Cu (Fm-3m), W-S pair (W on Cu's site and S on Cu's site), 108-site supercell | r2SCAN (remark: this method missed its lab check on indium's pairs in Cu and Ag; the interaction reaches far, so further shells and periodic images may matter) | Eb of the most stable configuration found (Eb > 0 for attraction): 0.222 eV
one Au adatom on Cl/Si(100)-(2×1) with Cl–Si–Si–Cl dimers | transition-state theory on HSE06//r2SCAN+rVV10 with r2SCAN+rVV10's prefactor (remark: the same calculation in r2SCAN+rVV10 missed its lab check on barriers; it lies within the top layers, so is no ordinary adatom; may depend on the cell and k-mesh) | rate constant k_hop(25 °C) per path, second easiest direction: 0.00075 s⁻¹ | rate constant k_hop(100 °C) per path, second easiest direction: 0.67 s⁻¹ | rate constant k_hop(250 °C) per path, second easiest direction: 1600 s⁻¹ | rate constant k_hop(400 °C) per path, second easiest direction: 110000 s⁻¹
the gas-phase protolysis Rh(cod)Cp + HCOOH → Rh(HCOO)(cod) + CpH, cod: 1,5-cyclooctadiene | transition-state theory with Eckart tunneling on PBE0-D3(BJ)//ωB97X-D3(BJ) (remark: the same calculation in ωB97M-V missed its lab check on rates; part of the path wasn't followed, so the barrier may be higher) | log10 of the high-pressure-limit rate constant (cm³ molecule⁻¹ s⁻¹) at 100 °C: -27.9 | log10 of the high-pressure-limit rate constant (cm³ molecule⁻¹ s⁻¹) at 200 °C: -25.3 | log10 of the high-pressure-limit rate constant (cm³ molecule⁻¹ s⁻¹) at 300 °C: -23.5 | log10 of the high-pressure-limit rate constant (cm³ molecule⁻¹ s⁻¹) at 400 °C: -22.2
Ge(100)-(2×1), with one OH and one H on each dimer, and every OH on the same side of the row, band of the Ge-H stretch of GeH bonded to three Ge (one mode per cell) at the reacting site after the step O-H* + Hf(NMe2)4 → O-Hf(NMe2)3* + HNMe2, 1.3 nm² cell | rev-vdW-DF2 (remark: not checked against measurements; the product may have lower forms) | infrared band strength per cell for out-of-plane polarisation: 12 km/mol
I⁺ fragment ion production via e⁻ + GaClI2 → GaClI + I⁺ + 2e⁻ in the gas phase | CCSD(T)//ωB97X-D3(BJ) (remark: not checked against measurements) | thermochemical threshold Eth(0 K): 13.08 eV
CNH(ads) → NH(ads) + C(ads) on Mo(321) | harmonic transition-state theory on rev-vdW-DF2 (remark: this method missed its lab check on barriers) | log10 k_fwd (s⁻¹) at 200 °C: 5.2 | log10 k_fwd (s⁻¹) at 300 °C: 6.6 | log10 k_fwd (s⁻¹) at 400 °C: 7.6 | log10 of the reverse reaction rate per site in s⁻¹ at unit coverages and 300 °C: -0.4
alpha-GaN, Ag(Ga) defect, M_tot = 2 μ_B at q = 0, M_tot = 1 μ_B at q = -1 | r2SCAN (remark: such values missed their lab check) | Franck–Condon relaxation energy in charge state 0 after a vertical transition from charge state -1: 0.33 eV | HR factor, q = 0, starting at the q = -1 geometry: 7.8 | effective mode energy in charge state 0, one-dimensional 0/-1 configuration coordinate: 30 meV | Franck–Condon relaxation energy in charge state -1 after a vertical transition from charge state 0: 0.36 eV | HR factor, q = -1, starting at the q = 0 geometry: 8.3 | effective mode energy in charge state -1, one-dimensional 0/-1 configuration coordinate: 32 meV
cubic intermetallic NiAl (Pm-3m), nitrogen hopping between interstitial positions, p(N2) = 1 bar, dilute-solution approximation, compound formation neglected | PBEsol + harmonic transition-state theory on rescaled r2SCAN geometries and vibrations (remark: not checked against measurements) | log₁₀[Φ/(atoms m⁻¹ s⁻¹)] at 100 °C: -5.5 | log₁₀[Φ/(atoms m⁻¹ s⁻¹)] at 400 °C: 5.0 | log₁₀[Φ/(atoms m⁻¹ s⁻¹)] at 800 °C: 9.9